Calculated properties

We ran HSE on a v_{O}-v_{O} pair in alpha-quartz silica (charge -1, spin 1/2, about C2 symmetry, nucleus: O with 2 Si at 1.59 to 1.66 Å, 3.27 Å from the atom with the most spin, mean of 2 alike) and found that its isotropic ¹⁷O HFCC is -15.9 MHz, its anisotropic ¹⁷O hyperfine coupling constant b (A∥ = a + 2b) is -1.13 MHz, its electric quadrupole interaction constant eQV_zz/h of O-17 is -5.54 MHz, its asymmetry parameter of the electric-field-gradient (EFG) tensor is 0.12, its net spin within the atom's Voronoi cell is 0.009 electrons and its local s-channel spin population (PAW-sphere projection) is 0.002 electrons.
When Cu_{i} in monoclinic hafnium oxide (charge 0, spin 1/2, about C1 symmetry, nucleus: O with 4 Hf at 2.12 to 2.30 Å, 2.86 Å from the atom with the most spin) is calculated with r2SCAN on HSE06 geometries (remark: this charge is never the stable one; in a test radical the isotropic part was over 25% off the all-electron value), the isotropic ¹⁷O HFCC is -18.5 MHz and the anisotropic ¹⁷O hyperfine coupling constant b (A∥ = a + 2b) is -7.59 MHz.